Calculated properties

Y4ScS4 (space group I4/m), (101) surface, 9.1 Å film
functional: TASK
work function: 2.20 eV

Sr-Zn-Al compound Sr2Zn7Al (space group P-4m2), neutral aluminum self-interstitial, supercell of 30 atoms
functional: DFT (r2SCAN)
largest shift of a host atom: 2.936 Å

RbCl2 (rubidium chloride) (space group P-1)
functional: DFT-PBEsol
lattice constant a: 4.538 Å
lattice constant b: 4.605 Å
lattice constant c: 10.23 Å
density: 2.492 g/cm³
mean distance to the nearest neighbour: 2.704 Å
mean distance from Rb to its 7 nearest neighbours: 3.310 Å

Cd5Zn2STe6 (space group P1), neutral antisite sulfur on the tellurium sublattice (site 1 of 6), 28-atom simulation cell, with respect to the elemental phases
functional: AM05
remark: doubtful: it includes the strain energy of another functional's geometry
formation energy: -0.46 eV

Au-Cu compound Au3Cu (space group Pmmn)
functional: DFT (r2SCAN)
formation energy: -0.01 eV per atom
experimental value: Au3Cu (phase not stated): formation enthalpy = -16.1 kJ/mol (298 K)

NiPS (space group Pca21), (010) surface, 11.0 Å film
functional: DFT-PBEsol
work function: 5.07 eV

Ca-La-In compound CaLa3In12 (space group P4/mmm), neutral antisite indium on the lanthanum sublattice (site 2 of 2), 32-atom simulation cell, with respect to the elemental phases
functional: DFT-PBEsol
formation energy: 2.43 eV

RhAgTe4 (rhodium silver telluride) (space group P2/m), (100) surface plane, 15.4 Å thin film
functional: DFT-PBEsol
density of states within about 0.2 eV of the Fermi level: 0.419 states/eV per atom

HfZrCN (space group P3m1), molybdenum substituting for hafnium (next to 6 C), 1 of 8 replaced
functional: hybrid DFT (HSE06)
substitution energy: 1.72 eV

Ti-Nb-Mo-Al compound TiNb3Mo2Al4 (space group P1)
functional: PET-OMAD-S (machine-learned potential)
transverse speed of sound in a polycrystal: 3.182 km/s
elastic Debye temperature: 420.3 K

VNiGa (space group P-6m2), (11-20) surface, 10.1 Å film
functional: hybrid DFT (HSE06)
work function: 4.68 eV

Au-Cd compound Au7Cd3 (space group C2/m)
functional: r2SCAN+rVV10
density of states within about 0.4 eV of the Fermi level: 0.270 states/eV per atom

Sr-Mg-In compound Sr2Mg5In3 (space group P-4m2), neutral magnesium vacancy (site 4 of 4), supercell of 30 atoms
functional: DFT (r2SCAN)
density of states within about 0.4 eV of the Fermi level: 0.469 states/eV per atom

BaSr2Hf3O9 (barium strontium hafnium oxide) (space group P4/mmm), neutral strontium self-interstitial, 30-atom simulation cell, with respect to the elemental phases
functional: LAK
remark: doubtful: it includes the strain energy of another functional's geometry
formation energy: 9.06 eV

Mg-Ni-Au compound MgNiAu6 (space group P4/mmm), neutral antisite magnesium on the gold sublattice (site 1 of 2), 32-atom simulation cell, with respect to the elemental phases
functional: PET-OMat-S (machine-learned potential)
formation energy: -1.02 eV

NbWSi2C4 (space group P3m1), (11-20) surface plane, 7.8 Å thin film
functional: DFT (r2SCAN)
work function: 4.18 eV